{"formula": "trigonal platinum dibismuthide", "sg": "P31m, No. 157", "xc": "DFT-r2SCAN", "bulk modulus [GPa]": 43}
{"formula": "hexagonal potassium arsenide", "sg": "P63/mmc, No. 194", "xc": "r2SCAN+rVV10", "bulk modulus [GPa]": 15}
{"formula": "LiHgPO4", "sg": "P-421m", "xc": "r2SCAN+rVV10", "net magnetic moment [μB/atom]": 0.00}
{"formula": "rhombohedral Be2NiCo", "sg": "R-3m, No. 166", "xc": "DFT-r2SCAN", "remark": "the magnetic order is undecided", "largest atomic moment [μB]": 0.24, "magnetisation [T]": 0.00, "size of the spin polarisation at Fermi level [%]": 0.0, "lead of parallel spins over the best other order [meV per magnetic atom]": -1}
{"formula": "monoclinic MgNa4Ge2Se6", "sg": "C2, No. 5", "xc": "DFT-r2SCAN", "volume [Å³/atom]": 24.2}
{"formula": "tetragonal OsCoSbO6", "sg": "P42nm, No. 102", "xc": "DFT-HSE06", "band gap by HSE06 [eV]": 0.70}
{"formula": "tetragonal cesium hexabromotungstate(IV)", "sg": "I4/mmm, No. 139", "xc": "r2SCAN+rVV10", "density [g/cm³]": 5.10, "energy above competing phases [meV/atom]": -57, "cohesive energy [eV/atom]": 3.41}
{"formula": "rhombohedral PdNiO2", "sg": "R-3m, No. 166", "case": "double counting: following, kelvin: 600", "xc": "PBEsol+DMFT at 600 K, paramagnetic", "paramagnet's gap by DMFT [eV]": 0.0, "mass enhancement by DMFT": 3.0, "electronic heat capacity coefficient γ by DMFT, per formula unit [mJ/(mol K²)]": 28.7, "paramagnet's largest lasting local moment along one axis by DMFT [μB]": 1.1, "largest instantaneous local moment along one axis by DMFT [μB]": 1.53}